First-principles data

rMS-RPBEl run on MgY2Ir2 (Immm), at 1.5 GPa finished: volume = 20.8 Å³ per atom